{"formula": "thermal atomic layer deposition of NiSi on NiSi(010) (Ni/Si-terminated, axes b < a < c), first dose NiCl2, second dose SiH2Cl2", "case": "doses: 10 Pa for 2 s then 100 Pa for 10 s, with 5 s purges", "xc": "a mean-field microkinetic model on RPBE//rev-vdW-DF2 (worse than guessing on published processes)", "remark": "this model missed its lab check; growth may be false or begin too cold, as the functionals may put it too far downhill; growth from the precursor alone may be false; some by-products' volatility is assumed; saturation is unsure, as dense layers rebuild the surface; a dose's limit may be the assumed depth at some temperatures; near this end, the deposit may be partly another silicide or the metal", "lowest temperature of the ALD window (scanned from 50 to 400 °C) [°C]": 400, "highest temperature of the ALD window (scanned from 50 to 400 °C) [°C]": 400}
{"formula": "thermally activated ALD of molybdenum on Mo(111) with [MoH2(η5-C5H5)2] in the first half-cycle and HCOOH in the second", "case": "doses: 10 Pa for 2 s then 100 Pa for 10 s, with 5 s purges", "xc": "a mean-field microkinetic model on RPBE//rev-vdW-DF2 (worse than guessing on published processes)", "remark": "this model missed its lab check; the precursor already loosens a ligand as it lands; the model has no sink for the precursor's carbon, so any that stays limits growth; saturation is unsure, as dense layers rebuild the surface", "lowest temperature of the ALD window (scanned from 50 to 400 °C) [°C]": 400}